According to r2SCAN meta-GGA, Cl₄F₂K₂Pd (I4/mmm) has a formation energy from the elements of -1.7 eV atom⁻¹.

At the r²SCAN+U level, CrLiO₆Y₂ (P2₁/c) shows a conduction-band effective mass of 3.90 m0.

According to r2SCAN meta-GGA, tungsten trioxide (P2₁2₁2₁) has a B/G of 0.83, a longitudinal sound velocity of 3.92 km s⁻¹, a sound velocity v_T (shear mode) of 2.66 km s⁻¹, an average sound velocity of 2.90 km s⁻¹, a θ_D of 365 K and a κ_L,min of 0.92 W/m·K. In experiments on WO3 (phase not stated), the Debye temperature is 380 K (1 to 55 K, calorimetric, heat capacity).

According to r2SCAN meta-GGA, AuBaMg₄Zn₂ (R3̄m) has a λ_dip (reflectance) of 690 nm and a reflectance at the dip of 66 %.